DFT results

## Os₃Al₄Si [P4/mmm]
r²SCAN results
shear modulus: 109.2 GPa
Young's modulus: 282 GPa

## GdCuAl [P6̄2m]
r²SCAN results
shear modulus: 48.5 GPa
Young's modulus: 122 GPa

## RbNb₃O₂N₄ [Cmcm]
r2SCAN+rVV10 results
shear modulus: 34 GPa
Young's modulus: 89 GPa

## USbAs [P4/nmm]
r²SCAN results
shear modulus: 49 GPa
Young's modulus: 122 GPa

## Cs₂UO₄ [I4/mmm]
r²SCAN results
shear modulus: 24 GPa
Young's modulus: 63 GPa

## VGeSi [P3₂12]
r²SCAN results
shear modulus: 138 GPa
Young's modulus: 323 GPa

## Zn₂In₂S₅ [R3m]
r2SCAN+rVV10 results
shear modulus: 23 GPa
Young's modulus: 62 GPa

## LiTiIrPd [F4̄3m]
r²SCAN results
shear modulus: 64 GPa
Young's modulus: 170 GPa

## Li₂NbReAl₂ [P4/nmm], non-spin-polarized
r²SCAN results
shear modulus: 35 GPa
Young's modulus: 80 GPa

## Rb₂Hg(SeO₃)₂ [R3̄m]
r²SCAN results
shear modulus: 14 GPa
Young's modulus: 39 GPa

## AgInTe2 [Ibam]
r2SCAN+rVV10 results
shear modulus: 13.6 GPa
Young's modulus: 34.4 GPa

## Hf₂BeAl₃ [R3̄m]
r²SCAN results
shear modulus: 113.9 GPa
Young's modulus: 264 GPa

## Cs₃Mg₂HgBi₃ [Pmmn]
r2SCAN+rVV10 results
shear modulus: 9 GPa
Young's modulus: 24 GPa

## Nb₃Zn₄Al₃ [Cmmm]
r²SCAN results
shear modulus: 84 GPa
Young's modulus: 210 GPa

## ScTiN₂ [R3̄m]
PBE results
shear modulus: 178.8 GPa
Young's modulus: 429 GPa

## AlSbOF₄ [P2₁]
r²SCAN results
shear modulus: 27 GPa
Young's modulus: 60 GPa

## BaNi3V2O8(OH)2 [R-3m]
r²SCAN results
shear modulus: 41 GPa
Young's modulus: 110 GPa

## LiEu2Cd [I4/mmm]
r²SCAN results
shear modulus: 14.5 GPa
Young's modulus: 36 GPa

## NiB [Cmcm]
r²SCAN results
shear modulus: 121 GPa
Young's modulus: 317 GPa

## NaTl₃Cl₄ [I4̄3m]
r2SCAN+rVV10 results
shear modulus: 3 GPa
Young's modulus: 9 GPa

## CaMgSi [Pnma]
r²SCAN results
shear modulus: 44 GPa
Young's modulus: 104 GPa

## La₂Co₃O₉ [P3̄m1]
r²SCAN results
shear modulus: 71 GPa
Young's modulus: 187 GPa

## EuAuGe [P6̄m2]
r²SCAN results
shear modulus: 34 GPa
Young's modulus: 86 GPa

## brannerite CdV₂O₆
r2SCAN+rVV10 results
shear modulus: 50.4 GPa

## Ta2ReOs [Fm-3m]
r²SCAN results
shear modulus: 141 GPa
Young's modulus: 367 GPa

## GdGaAl [P6₃/mmc]
r²SCAN results
shear modulus: 53 GPa
Young's modulus: 129 GPa

## L12 ScPt₃
r²SCAN results
shear modulus: 97 GPa
Young's modulus: 254 GPa

## Ni3US4 [Pm-3n], no spin
r²SCAN results
shear modulus: 59 GPa
Young's modulus: 153 GPa

## Y₃Hg₂Ga₄ [P6̄2m]
r²SCAN results
shear modulus: 46 GPa
Young's modulus: 115 GPa

## KYO₂ [R3̄m]
r2SCAN+rVV10 results
shear modulus: 56.8 GPa
Young's modulus: 141 GPa

## La₉Ni₂Sb₃As₆ [P3̄m1]
r²SCAN results
shear modulus: 39 GPa
Young's modulus: 100 GPa

## CsPbAs [P3m1]
r2SCAN+rVV10 results
shear modulus: 12 GPa
Young's modulus: 32 GPa